Crystal, Symmetry, Functional, Result
Sc2Hf2Pd9Pt3, "I4/mmm, #139", MACE-MPA-0 (machine-learned potential), Hill shear modulus 85.05 GPa; modulus of elasticity (Hill average) 221.2 GPa; ω_max(Γ) of the simulation cell 226.1 cm-1; mixing energy relative to ScHfPt6 and ScHfPd6 in the P4/mmm structure -4.095 meV per atom; Poisson's ratio ν_H in the Hill approximation 0.300; longitudinal wave speed c_L in a polycrystal 4.845 km/s
RbCdInI5Br, "P1, #1", r2SCAN meta-GGA, Hill shear modulus 4.61 GPa; modulus of elasticity (Hill average) 12.23 GPa; mixing energy relative to RbCdInBr6 and RbCdInI6 in the P312 structure -0.914 meV per atom; Poisson's ratio ν_H in the Hill approximation 0.325; longitudinal wave speed c_L in a polycrystal 2.034 km/s; polycrystalline shear wave velocity 1.036 km/s
Ti6C5O, "C2/m, #12", MACE-MPA-0 (machine-learned potential), Hill shear modulus 183.0 GPa; modulus of elasticity (Hill average) 448.2 GPa; Poisson's ratio ν_H in the Hill approximation 0.224; longitudinal wave speed c_L in a polycrystal 10.19 km/s; polycrystalline shear wave velocity 6.076 km/s; elastic Debye temperature θ_D 925.1 K
Fe5Co2Ni5, C2/m, MACE-MPA-0 (machine-learned potential), Hill shear modulus 77.59 GPa; modulus of elasticity (Hill average) 202.7 GPa; ω_max(Γ) of the simulation cell 247.9 cm-1; Poisson's ratio ν_H in the Hill approximation 0.306; longitudinal wave speed c_L in a polycrystal 5.760 km/s; polycrystalline shear wave velocity 3.046 km/s
Co3PtNi2, P3m1, EAM (force field), Hill shear modulus 61.61 GPa; modulus of elasticity (Hill average) 165.6 GPa; elastic stiffness c11 275.1 GPa; elastic stiffness c12 134.9 GPa; elastic stiffness c13 116.0 GPa; elastic stiffness c33 306.0 GPa
Co3NiCu6, "C2, #5", SevenNet-0 (machine-learned potential), Hill shear modulus 43.87 GPa; modulus of elasticity (Hill average) 120.5 GPa; ω_max(Γ) of the simulation cell 253.1 cm-1; mixing energy relative to Co2Cu3 and Ni2Cu3 in the Immm structure 15.67 meV per atom; Poisson's ratio ν_H in the Hill approximation 0.373; longitudinal wave speed c_L in a polycrystal 4.900 km/s
alpha-dimagnesium tricarbide, -, HSE06 hybrid DFT, Hill shear modulus 49.74 GPa; modulus of elasticity (Hill average) 127.2 GPa; Poisson's ratio ν_H in the Hill approximation 0.279; longitudinal wave speed c_L in a polycrystal 8.499 km/s; polycrystalline shear wave velocity 4.709 km/s; elastic Debye temperature θ_D 672.4 K
Sc4CS3, "Cmmm, #65", PET-MAD-S 1.6 (machine-learned potential), Hill shear modulus 76.61 GPa; modulus of elasticity (Hill average) 183.2 GPa; ω_max(Γ) of the simulation cell 464.8 cm-1; Poisson's ratio ν_H in the Hill approximation 0.196; longitudinal wave speed c_L in a polycrystal 7.489 km/s; polycrystalline shear wave velocity 4.606 km/s
HfSnGe2O8, "Imm2, #44", MACE-MPA-0 (machine-learned potential), Hill shear modulus 94.92 GPa; modulus of elasticity (Hill average) 243.1 GPa; Poisson's ratio ν_H in the Hill approximation 0.281; longitudinal wave speed c_L in a polycrystal 6.646 km/s; polycrystalline shear wave velocity 3.671 km/s; elastic Debye temperature θ_D 544.2 K
LuSc3Ge4, Cm, PET-OMat-S (machine-learned potential), Hill shear modulus 57.56 GPa; modulus of elasticity (Hill average) 141.7 GPa; ω_max(Γ) of the simulation cell 248.0 cm-1; mixing energy relative to ScGe and LuGe in the Cmcm structure 9.203 meV per atom; Poisson's ratio ν_H in the Hill approximation 0.231; longitudinal wave speed c_L in a polycrystal 5.129 km/s
Y2LuScS6, C2/m, PET-OMat-S (machine-learned potential), Hill shear modulus 39.10 GPa; modulus of elasticity (Hill average) 99.84 GPa; ω_max(Γ) of the simulation cell 336.2 cm-1; mixing energy relative to YLuS3 and YScS3 in the Cmcm structure -2.015 meV per atom; Poisson's ratio ν_H in the Hill approximation 0.277; longitudinal wave speed c_L in a polycrystal 5.285 km/s
ordered AgCdGaTe0.5Se2.5, "P1, #1", PET-OMat-S (machine-learned potential), Hill shear modulus 15.68 GPa; modulus of elasticity (Hill average) 42.07 GPa; ω_max(Γ) of the simulation cell 245.4 cm-1; mixing energy relative to AgCdGaTe3 and AgCdGaSe3 in the Cc structure -1.442 meV per atom; Poisson's ratio ν_H in the Hill approximation 0.342; longitudinal wave speed c_L in a polycrystal 3.474 km/s